First-principles data

formula  space group  method  remark  result
Cs4 O3 Zn1  #14  r2SCAN+rVV10  -  volume 25.5 Å³ per atom
Ag1 In2 Sn1  #123  r2SCAN meta-GGA  -  interband ε2 (0.5 eV) 154; interband ε2 (0.75 eV) 79; interband ε2 (1 eV) 62; interband ε2 (1.25 eV) 50; interband ε2 (1.5 eV) 43; interband ε2 (2 eV) 15
P2 Pd3 Sr1  #12  r2SCAN meta-GGA  -  volume 17.4 Å³ per atom
Ir1 Ni1 Sn1 Zr1  #216  r2SCAN meta-GGA  -  electrons per atom (filled shells, Zr 4d) 3.1; band centre from the Fermi level (filled shells, Zr 4d) -3.24 eV; electrons per atom (filled shells, Ni 3d) 9.0; band centre from the Fermi level (filled shells, Ni 3d) -1.76 eV; electrons per atom (filled shells, Ir 5d) 8.1; band centre from the Fermi level (filled shells, Ir 5d) -3.26 eV
Ca2Ru3CuGe4  P-4m2  r2SCAN meta-GGA  -  electrons per atom (filled shells, Ru 4d) 7.6; band centre from the Fermi level (filled shells, Ru 4d) -2.21 eV; electrons per atom (filled shells, Cu 3d) 9.7; band centre from the Fermi level (filled shells, Cu 3d) -3.60 eV; electrons per atom (filled shells, Ge 4s) 1.4; band centre from the Fermi level (filled shells, Ge 4s) -9.12 eV
As1 Se1 Y2  #166  r2SCAN meta-GGA  -  reflectance (450 nm) 26 %; reflectance (550 nm) 19 %; reflectance (633 nm) 8 %; reflectance (650 nm) 6 %
Ba1 Ca2 Ga1  #63  r2SCAN meta-GGA  metallic, and in good metals electrons carry most of the heat  bulk over shear modulus 1.65; longitudinal sound speed 3.43 km/s; transverse sound speed 1.99 km/s; mean sound speed 2.21 km/s; Debye temperature 196 K; minimum lattice thermal conductivity 0.37 W/(m K)
LaPSe4  P21/m  r2SCAN+rVV10  -  energy above hull 37 meV/atom; cohesive energy 4.16 eV/atom; density 4.69 g/cm³
Ge4 Ni4 Sc2 Y1  #71  r2SCAN meta-GGA  -  states at the Fermi level 0.39 per eV per atom
Br5 Ce1 K1  #15  r2SCAN+rVV10  -  formation energy -1.79 eV per atom
Sn1 Ta5  #65  r2SCAN meta-GGA  metallic, and in good metals electrons carry most of the heat  electronic thermal conductivity by Wiedemann Franz at 300 K 19 W/(m K); bulk over shear modulus 2.60; longitudinal sound speed 4.36 km/s; transverse sound speed 2.20 km/s; mean sound speed 2.47 km/s; Debye temperature 278 K; minimum lattice thermal conductivity 0.70 W/(m K)
Fe2 Ir5 V1  #42  r2SCAN meta-GGA  -  plasma frequency 2.54 eV; rms Fermi velocity 2.21 ×10⁵ m/s; resistivity times mean free path 19.3 ×10⁻¹⁶ Ω m²; lowest plasma frequency 2.20 eV; highest plasma frequency 2.88 eV; resistivity times mean free path along best axis 15.9 ×10⁻¹⁶ Ω m²